DFT results

Calculations on ordered CdSe0.5S0.5 (Pna21) (temperature: 600, bands: hse06, carriers: electrons, doping: 19) with r2SCAN's bands fitted to HSE06's (with spin-orbit coupling) yield a HSE06+SOC band gap of the bands used of 1.77 eV.
Calculations on B1 MgS with r2SCAN's bands fitted to HSE06's (with spin-orbit coupling) yield a HSE06+SOC band gap of the bands used of 3.80 eV.
Calculations on ordered MoTe1.5Se0.5 (P3m1) with r2SCAN's bands fitted to HSE06's (with spin-orbit coupling) yield a HSE06+SOC band gap of the bands used of 0.76 eV.
With r2SCAN's bands fitted to HSE06's (with spin-orbit coupling), we obtain for SbSe2 (Cmc21) a HSE06+SOC band gap of the bands used of 0.71 eV.